| Formula | System | Method | Isotropic hyperfine parameter a for ¹¹B [MHz] | ¹¹B anisotropic hyperfine constant b (A∥ = a + 2b) [MHz] | CQ(¹¹B) [MHz] | Integrated spin magnetization in the atom's Voronoi volume [electrons] |
|---|---|---|---|---|---|---|
| h-BN | B–Mg defect pair (B_N–Mg_B), at the measured lattice, charge +2, spin 1/2, about Cs symmetry, nucleus: B with 3 N at 1.44 to 1.47 Å, 2.66 Å from the atom with the most spin, mean of 2 alike | PBEsol on HSE06 geometries | 4.79 | 0.77 | 3.46 | 0.005 |